First-principles data

ScHf2Nb [Pmm2] / PW91 / density of electronic states g(E) within roughly 0.4 eV on either side of the Fermi level 1.031 states/eV per atom
SiC [P63/mmc] / r2SCAN+rVV10 / computed band gap E_g 0.00 eV; vs measured: SiC (6H, P63mc): band gap 3.05 eV (298 K)
monoclinic Al5B2P7 [Cm], neutral vacancy on the P sublattice (next to 2 B), 28-atom supercell / DFT-r2SCAN (remark: doubtful: the result may have an error that comes from the set-up or the analysis) / mean radial shift ⟨Δr⟩ of the defect's first neighbours (negative if inward) 0.500 Å
monoclinic VSnSe4 [P2/m], two-dimensional structure, thickness 1 layer / DFT (LDA) / work function φ 5.59 eV
rocksalt calcium selenide [Fm-3m], (110) face, 12.5 Å slab / DFT (LDA) / ionization energy 4.46 eV
ZnWO4 [P2/c], (001) surface, 7.5 Å film / DFT-PBEsol (remark: doubtful: it includes the strain energy of another functional's geometry) / specific surface energy 1.32 J/m^2
Co3Ir6Ag2Cu [Pm] / SevenNet-l3i5 (machine-learned potential) / V/N 13.8 Å³/atom
orthorhombic MgZn4S5 [Imm2], (100) face, 7.6 Å slab / DFT (LDA) / conduction band minimum below the vacuum level 3.52 eV
orthorhombic Nb2AsP [Imm2], (010) face, 3.4 Å slab / CHGNet 0.3.0 (machine-learned potential) / specific surface energy 1.40 J/m^2
trigonal MgCdZnO3 [P3m1], (11-20) face, 6.7 Å slab / DFT-PBE / conduction band minimum below the vacuum level 4.23 eV
orthorhombic Mg4CdO5 [Immm], (010) face, 8.8 Å slab / PBE+D3 / conduction band minimum below the vacuum level 2.69 eV
YLuO3 [C2/m] / DFT-r2SCAN / V/N 13.1 Å³/atom
rhombohedral KBiO3 (potassium bismuthate) [R-3c], (11-20) face, 6.0 Å slab / HSE06@PBE / computed lowest direct bandgap 1.267 eV
orthorhombic SnSi2O6 [C222] / MACE-MPA-0 (machine-learned potential) / heat of formation -2.45 eV atom⁻¹
Mg4HfN4 [P-43m], neutral Mg interstitial, 36-atom cell, from the pure elements / r2SCAN+rVV10 (remark: doubtful: it includes the strain energy of another functional's geometry) / E_form -0.90 eV
γ-CuTi-type ZrAg, (110) face, 4.9 Å slab / rev-vdW-DF2 / work function φ 4.24 eV
rhombohedral TiTaC2 [R-3m], (11-20) face, 9.4 Å slab / DFT-PBE / work function φ 4.00 eV
trigonal LiAuSn2 [P-3m1], (10-10) face, 15.0 Å slab / DFT-r2SCAN (remark: doubtful) / work function φ 3.94 eV
TaSe2 (tantalum diselenide), neutral vacancy on the Ta sublattice in a sheet, 36-atom cell, Ta-rich growth conditions / MACE-MPA-0 (machine-learned potential) / E_form 3.56 eV
hexagonal FePd (iron palladium) [P6_3/mmc], (10-10) face, 9.3 Å slab / DFT-PBEsol / specific surface energy 1.75 J/m^2
rhombohedral PbCdI4 [R-3m], In replacing Pb, 1-in-4 replacement / r2SCAN+rVV10 (remark: doubtful: it includes the strain energy of another functional's geometry) / energy of substitution 0.82 eV
BiSbO4 [Cmmm], (010) surface, 11.2 Å film / DFT-PBE / mean distance to the closest neighbouring atom 2.082 Å / z_max − z_min of the slab's atomic positions 9.775 Å / minimum atomic pair distance r_min 1.948 Å
monoclinic Sc3GaIn2N6 [Pm] / PET-OMat-S (machine-learned potential) / polycrystalline shear modulus in the Voigt-Reuss-Hill approximation 78.26 GPa / polycrystalline Young's modulus (Hill) 200.7 GPa / highest Γ-point phonon frequency of the simulation cell 609.2 cm^-1 / VRH Poisson's ratio 0.282 / longitudinal sound speed in the polycrystalline material 6.513 km/s / transverse elastic wave velocity in the polycrystal 3.588 km/s
trigonal In2AlPAs2 [P3m1], (11-20) face, 8.4 Å slab / PBEsol+D3 / ionization energy 5.15 eV
Zr4N4Cl3Br, neutral vacancy on the Cl sublattice (site 1 of 2) in a sheet, 36-atom supercell / r2SCAN+D3(BJ) / ionization energy 4.62 eV
monoclinic Mo2SSe3 [Cm], two-dimensional structure, layer count 2 / r2SCAN+rVV10 / computed lowest direct bandgap 1.302 eV
tetragonal Si2GeSn [P-4m2], +2.4% biaxial strain in the (001) plane / DFT (LDA) / lattice parameter along the a axis 4.144 Å / unit-cell edge length c 5.626 Å
trigonal W4S5Se3 [P3m1], Ta replacing W (site 4 of 4), 1-in-12 replacement / PBE+D3(BJ) / computed maximum bandgap in the neighbourhood of the Fermi energy 0.281 eV / computed electronic gap between occupied and empty levels 0.000 eV
tetragonal SiO2 (silica) [I-4], Ge replacing Si, 1-in-12 replacement / DFT (LDA) (remark: doubtful: it includes the strain energy of another functional's geometry) / energy of substitution 3.98 eV
rhombohedral TiSiC2 [R3m] / DFT-r2SCAN / lattice parameter along the a axis 3.183 Å / unit-cell edge length c 16.03 Å
orthorhombic ScGaAlN3 [Imm2] / DFT-HSE06 / computed band gap E_g 2.95 eV
orthorhombic MoSSe [Pnma], two-dimensional structure, thickness 1 layer / rVV10 / ionization energy 5.71 eV